DFT results

When the (110) surface plane of LiZrRhSn (F-43m, cubic) (thickness t = 6.8 Å) is calculated with r2SCAN+rVV10, the calculated bandgap is 0.00 eV.
We ran PET-OMat-S (machine-learned potential) on Fe substituting for Ru in Ti6RuCo3Cu2 (P4mm) (1 in 4) and found that its substitution energy is 0.60 eV.